Computed values

In2AlN2 [R-3m]
functional: r2SCAN
calculated energy gap: 0.00 eV